DFT results

crystal & system & method & remark & result \\
\hline
initially clean amorphous InGaZnO$_{4}$ with 6.9 adsorbed H atoms per nm² & reaction H(g) → H(surface), surface unit cell of 1.16 nm² & rev-vdW-DF2//r²SCAN+rVV10 & not checked against measurements; a rebuilt layer, which a real surface needn't reach; one patch of a glass that a learned potential made & average reaction energy from zero to this coverage -2.94 eV \\
O-adsorbed Al(110) (θ = 26.7 O/nm², initially adsorbate-free surface) & reaction 1/2 O2(g) → O(surface), surface unit cell of 0.90 nm² & r²SCAN+rVV10 & this method missed its lab check; a rebuilt layer, which a real surface needn't reach & average reaction energy from zero to this coverage -5.17 eV; coverage-averaged reaction energy, 17.8 nm⁻² → this coverage -5.45 eV \\
(0001)-oriented fluorinated wurtzite ZnO with 5.6 × 10¹⁴ bridging F/cm², after replacement of 2.8 × 10¹⁴ O/cm² with 2 F per O atom & reaction O(surface) + F2(g) → 2 F(surface) + 1/2 O2(g), surface unit cell of 1.08 nm² & HSE06//r²SCAN+rVV10 & not checked against measurements; a rebuilt layer, which a real surface needn't reach; the polar slab has an unscreened field & average reaction energy from zero to this coverage -4.78 eV \\
hydroxylated (111) surface of bixbyite In$_{2}$O$_{3}$ with 3.4 bridging OH groups per nm², following adsorption of 4.5 HF per nm² & reaction HF(g) → HF(surface, split or whole), surface unit cell of 1.78 nm² & RPBE//r²SCAN+rVV10 & not checked against measurements; a rebuilt layer, which a real surface needn't reach & average reaction energy from zero to this coverage -0.77 eV; coverage-averaged reaction energy, 3.4 nm⁻² → this coverage -0.48 eV \\
Si$_{0.5}$Ge$_{0.5}$(100)-(2×1), one Cl per dimer atom, with 3.3 Cl per nm² then replaced by F & reaction Cl(surface) + HF(g) → F(surface) + HCl(g), surface unit cell of 1.23 nm² & r²SCAN+rVV10 & this method missed its lab check on metals; one random arrangement of the alloy & average reaction energy from zero to this coverage -0.17 eV; coverage-averaged reaction energy, 1.6 nm⁻² → this coverage -0.17 eV \\
MgO(100) (initially clean) + 5.7 HBr(ads) per nm² & reaction HBr(g) → HBr(surface, split or whole), surface unit cell of 1.41 nm² & rev-vdW-DF2//r²SCAN+rVV10 & not checked against measurements; a rebuilt layer, which a real surface needn't reach & average reaction energy from zero to this coverage -1.17 eV; coverage-averaged reaction energy, 2.8 nm⁻² → this coverage -1.11 eV \\
β-Si3N4(0001) with 6.0 F and 6.0 NH per nm², after adsorbing 2.7 HF per nm² & reaction HF(g) → HF(surface, split or whole), 1.50 nm² cell & HSE06//r²SCAN+rVV10 & not checked against measurements; a rebuilt layer, which a real surface needn't reach & average reaction energy from zero to this coverage -0.81 eV; coverage-averaged reaction energy, 1.3 nm⁻² → this coverage -0.85 eV \\
AlN(10$\bar{1}$0) + 8.6 F/nm² (adsorbed on the bare surface) & reaction 1/2 F2(g) → F(surface), surface unit cell of 0.93 nm² & RPBE//r²SCAN+rVV10 & not checked against measurements; a rebuilt layer, which a real surface needn't reach & average reaction energy from zero to this coverage -3.92 eV; coverage-averaged reaction energy, 6.5 nm⁻² → this coverage -3.68 eV \\
fluorinated α-Al$_{2}$O$_{3}$(0001) surface bearing 15.3 bridging F/nm², after 4.4 O/nm² were each substituted by 2 F & reaction O(surface) + 2 HF(g) → 2 F(surface) + H2O(g), surface unit cell of 1.37 nm² & RPBE//r²SCAN+rVV10 & not checked against measurements; a rebuilt layer, which a real surface needn't reach & average reaction energy from zero to this coverage -0.65 eV; coverage-averaged reaction energy, 2.9 nm⁻² → this coverage -1.02 eV \\
initially bare Mo(100), after adsorbing 7.6 Cl per nm² & reaction 1/2 Cl2(g) → Cl(surface), 0.79 nm² cell & rev-vdW-DF2//r²SCAN+rVV10 & r2SCAN+rVV10 missed its lab check; r2SCAN+rVV10's magnetism here may be an artefact & average reaction energy from zero to this coverage -3.02 eV; coverage-averaged reaction energy, 5.1 nm⁻² → this coverage -2.75 eV \\
initially bare TiN(100), after adsorbing 2.8 H per nm² & reaction H(g) → H(surface), 0.71 nm² cell & RPBE//r²SCAN+rVV10 & not checked against measurements & average reaction energy from zero to this coverage -1.90 eV \\
HF-adsorbed α-cristobalite SiO$_{2}$(101) (3.7 molecules/nm² on a surface already bearing 4.9 F/nm²) & reaction HF(g) → HF(surface, split or whole), surface unit cell of 1.63 nm² & RPBE//r²SCAN+rVV10 & not checked against measurements; a rebuilt layer, which a real surface needn't reach & average reaction energy from zero to this coverage -0.32 eV; coverage-averaged reaction energy, 2.5 nm⁻² → this coverage -0.74 eV \\